At the r2SCAN level, YTb<sub>5</sub>N<sub>4</sub> in Cm shows a density of 8.44 g/cm³, an energy above competing phases of 45 meV/atom and a states at Fermi level of 0.39 per eV per atom.
At the r2SCAN+rVV10 level, ZnGa10Al2As2Se13 in Cm shows a density of 4.91 g/cm³, an energy above competing phases of 23 meV/atom and a cohesive energy of 3.58 eV/atom.
According to PBEsol, Ti<sub>2</sub>N<sub>2</sub>F in I4/mmm has a density of 4.58 g/cm³, an energy above competing phases of -2 meV/atom and a states at Fermi level of 0.38 per eV per atom.
At the vdW-DF3-opt2 level, Pt<sub>4</sub>TeSe<sub>3</sub> in Cm shows a density of 11.57 g/cm³, an energy above competing phases of 40 meV/atom and a states at Fermi level of 0.54 per eV per atom.
At the r2SCAN+rVV10 level, strontium disilicide in P-3m1 shows a density of 3.43 g/cm³, an energy above competing phases of 5 meV/atom, a cohesive energy of 4.30 eV/atom and a states at Fermi level of 0.18 per eV per atom. As measured, SrSi2 (cubic, P4332) has a density of 3.45 g/cm³ (about 1.5 wt% Ca impurity, X-ray density).
According to r2SCAN+U, CuFe4Au3O8 in R-3m has a density of 8.54 g/cm³ and an energy above competing phases of 72 meV/atom.
According to r2SCAN, Nb<sub>3</sub>PaO<sub>6</sub> in R-3 has a density of 6.70 g/cm³, an energy above competing phases of 42 meV/atom and a cohesive energy of 7.12 eV/atom.
According to r2SCAN, lithium borocarbide in R3m has a density of 2.06 g/cm³, an energy above competing phases of 50 meV/atom and a cohesive energy of 5.51 eV/atom.
At the r2SCAN level, TaC in P63/mmc shows a density of 14.44 g/cm³, a cohesive energy of 8.46 eV/atom and a states at Fermi level of 0.243 per eV per atom. Experimentally, TaC (cubic, Fm-3m) has a density of 14.5 g/cm³ (293 K) and a cohesive energy of 8.51 eV per atom (atomization energy from thermochemical data at 298 K).
According to r2SCAN+rVV10, Ga<sub>4</sub>Te<sub>5</sub> in R32 has a density of 5.62 g/cm³, an energy above competing phases of 65 meV/atom and a cohesive energy of 3.07 eV/atom.
At the r2SCAN+rVV10 level, OsV2S6 in P63/mcm shows a density of 5.14 g/cm³, an energy above competing phases of -21 meV/atom and a cohesive energy of 5.01 eV/atom.
According to r2SCAN+U, SnMnCs<sub>2</sub>O<sub>4</sub> in Pca2<sub>1</sub> has a density of 5.11 g/cm³ and an energy above competing phases of 30 meV/atom.
According to r2SCAN+rVV10, AgMg2ScSe4 in Cmmm has a density of 5.10 g/cm³, an energy above competing phases of 29 meV/atom and a cohesive energy of 4.08 eV/atom.
According to r2SCAN+U, ZnCuO<sub>2</sub> in P-4m2 has a density of 6.15 g/cm³ and an energy above competing phases of 130 meV/atom.
According to r2SCAN, RhOsHf<sub>2</sub> in P4/mmm has a density of 15.83 g/cm³, a cohesive energy of 7.43 eV/atom and a states at Fermi level of 0.601 per eV per atom.
At the r2SCAN level, YZr4N6 in Cmcm shows a density of 6.36 g/cm³, an energy above competing phases of -22 meV/atom, a cohesive energy of 6.97 eV/atom and a states at Fermi level of 0.11 per eV per atom.